Compound, Symmetry, Case, Method, Result
In₂Al₃As₄Sb, "Imm2, #44", -, HSE06, "calculated direct gap E_g,dir 1.454 eV"
C₂H₆Cl₂SO, "P2₁, #4", at 6 GPa, HSE06+D3(BJ), "calculated direct gap E_g,dir 3.730 eV"
Cu₃Ga, "Pm-3m, #221", -, MACE-MPA-0 (machine-learned potential), K_0 123 GPa
B₄N₂PSb, "Cm, #8", -, r2SCAN, DOS within ~0.2 eV of E_F 0.132 states/eV per atom